First-principles data

| Crystal | Space group | Method | Remark | Result |
|---|---|---|---|---|
| LaAuSn intermetallic | F-43m | DFT (r2SCAN) | signs depend on the cell's orientation | piezoelectric coefficient e14 0.33 C/m² |
| Ba4GeP4 | P-43n | r2SCAN+rVV10 and r2SCAN | signs depend on the cell's orientation | piezoelectric coefficient e14 0.09 C/m² |
| sodium manganese selenide Na6MnSe4 | P63mc | r2SCAN+rVV10 and HSE06 | signs depend on the cell's orientation | piezoelectric coefficient e15 0.12 C/m²; piezoelectric coefficient e31 0.15 C/m²; piezoelectric coefficient e33 -0.37 C/m² |
| vuagnatite (AlCaHO5Si) | - | DFT (r2SCAN) | signs depend on the cell's orientation | piezoelectric coefficient e14 0.22 C/m²; piezoelectric coefficient e25 0.00 C/m²; piezoelectric coefficient e36 0.06 C/m² |
| calcium gold fluoride CaAu2F12 | C2 | r2SCAN+rVV10 and r2SCAN | signs depend on the cell's orientation | piezoelectric coefficient e14 0.05 C/m²; piezoelectric coefficient e16 0.08 C/m²; piezoelectric coefficient e21 0.10 C/m²; piezoelectric coefficient e22 -0.12 C/m²; piezoelectric coefficient e23 -0.02 C/m²; piezoelectric coefficient e25 -0.07 C/m² |
| lithium calcium uranium fluoride LiCaUF8 | I-4 | r2SCAN+U and HSE06 | signs depend on the cell's orientation | piezoelectric coefficient e14 0.33 C/m²; piezoelectric coefficient e15 0.12 C/m²; piezoelectric coefficient e31 -0.12 C/m²; piezoelectric coefficient e36 -0.21 C/m² |
| yttrium niobium rhodium antimonide YNbRh2Sb2 | Pmn21 | DFT (r2SCAN) | signs depend on the cell's orientation | piezoelectric coefficient e15 0.23 C/m²; piezoelectric coefficient e24 -0.02 C/m²; piezoelectric coefficient e31 0.35 C/m²; piezoelectric coefficient e32 -0.04 C/m²; piezoelectric coefficient e33 0.20 C/m² |
| Li4TaNb3O12 | R3 | DFT (r2SCAN) | signs depend on the cell's orientation | piezoelectric coefficient e11 0.02 C/m²; piezoelectric coefficient e14 0.03 C/m²; piezoelectric coefficient e15 3.71 C/m²; piezoelectric coefficient e22 -2.51 C/m²; piezoelectric coefficient e31 0.37 C/m²; piezoelectric coefficient e33 1.78 C/m² |
| Al2CO | P-4m2 | DFT (r2SCAN) | signs depend on the cell's orientation | piezoelectric coefficient e15 0.18 C/m²; piezoelectric coefficient e31 0.60 C/m² |
| Cu2MgSiTe4 | I-42m | r2SCAN+rVV10 and r2SCAN | signs depend on the cell's orientation | piezoelectric coefficient e14 -0.04 C/m²; piezoelectric coefficient e36 -0.01 C/m² |
| GaAl7N8 | Cm | DFT (r2SCAN) | signs depend on the cell's orientation | piezoelectric coefficient e31 0.00 C/m²; piezoelectric coefficient e32 0.01 C/m²; piezoelectric coefficient e33 -0.01 C/m²; piezoelectric coefficient e35 0.31 C/m² |
| TiFeRhAl | F-43m | DFT (r2SCAN) | signs depend on the cell's orientation | piezoelectric coefficient e14 -0.76 C/m² |